First-principles data

Task: estimate the DFT-PBE result for ordered AlAs$_{0.6}$Sb$_{0.4}$ (space group C2, #5).
Answer: average bond length from As to its 4 closest atoms 2.501 Å

Task: estimate the DFT-PBE result for AlGa$_4$AsP$_2$Sb$_2$ (space group Cm, #8).
Answer: average bond length from As to its 4 closest atoms 2.504 Å and average bond length from P to its 4 closest atoms 2.425 Å

Q: What does DFT-PBEsol give for Al$_2$Ga$_2$Sb$_3$As (space group Fmm2, #42)?
A: The average bond length from As to its 4 closest atoms is 2.484 Å.

Q: What does DFT (r2SCAN) give for AlGa$_2$InAs$_4$ (space group Cm, #8)?
A: The average bond length from As to its 4 closest atoms is 2.505 Å.